First-principles data

According to DFT (LDA), rhombohedral BaSnTe$_2$ (barium tin telluride) (R$\bar{3}$m) has an electron effective mass m* of 0.19 m0.
According to DFT-PBE, Sr7CaTi8O24 (Pm-3m) (-1% biaxial strain in the (111) plane) has an electron effective mass m* of 0.57 m0.
According to WC, rhombohedral LiAuTa$_2$O$_6$ (lithium gold tantalum oxide) (R3) (remark: doubtful) has an electron effective mass m* of 2.06 m0.
At the DFT-PBE level, rhombohedral NaLiNb$_2$O$_6$ (sodium lithium niobium oxide) (R3) shows an electron effective mass m* of 1.50 m0.
At the DFT-PBE level, ScLuAl2O6 (P-3m1) shows an electron effective mass m* of 0.40 m0.
According to DFT-PBEsol, tetragonal Cd$_7$S$_5$Se$_2$ (I$\bar{4}$m2) has an electron effective mass m* of 0.09 m0.
According to SCAN, Cs2PdF6 (Fm-3m) (+2% uniaxial strain along [111], other dimensions held) has an electron effective mass m* of 3.31 m0.
According to DFT (LDA), tetragonal Al$_3$Sb$_2$As (I$\bar{4}$m2) has an electron effective mass m* of 0.14 m0.